compound	space group	method	atomic volume [Å³/atom]
RbK2NaBr4	P2/m	MACE-MPA-0 (machine-learned potential)	36.5